| formula | space group | theory | remark | net magnetization [Bohr magnetons per atom] |
|---|---|---|---|---|
| NaBiTi2O6 (bismuth sodium titanate) | #146 | r²SCANh | - | 0.0 |
| Bi5Al2O12 | C2/m | r2SCAN | the magnetic order is undecided | 0.1 |
| LiAg11Au4 | I4/mmm | r2SCAN | - | 0.0 |
| CaThTa2O8 | #5 | r2SCAN | - | 0.0 |
| WSiP3 | #160 | rev-vdW-DF2 | - | 0.0 |
| TaNbMoSi6 | #10 | r2SCAN | - | 0.0 |
| Sc2CF | #123 | r2SCAN | - | 0.0 |
| NaVO3 (sodium trioxovanadate(V)) | #9 | r²SCAN+rVV10 | - | 0.0 |